DFT results

crystal & system & functional & remark & Ru 3d5/2 CLS relative to the substrate component [eV] & Ru 3d5/2 XPS shift due to initial-state effects, measured from the substrate's own peak [eV] & final-state (screening) contribution to the Ru 3d5/2 binding energy shift from the substrate line [eV] \\
\hline
bare RuAl (110) substrate & surface Ru atom (bonded to 6 Al and 4 Ru, and to N of the adsorbate; 0.3 Å above the adsorbate-free surface's top heavy atom) beside intact adsorbed NO, coverage 1.00 × 10¹⁴ cm⁻² & r2SCAN ΔSCF on r2SCAN+rVV10 geometries & its lab check passed, but had no case like this; at best metastable, as a reacted form is lower & 1.27 & 1.11 & 0.16 \\